DFT results

r2SCAN+U shifted to the HSE06 gap run on scandium tungsten oxide (Sc3WO7) in No. 20 finished: index of refraction along a at a wavelength of 589 nm = 2.40, refractive index nb at 589 nm = 2.42, refractive index n in the crystallographic c direction at λ = 589 nm = 2.29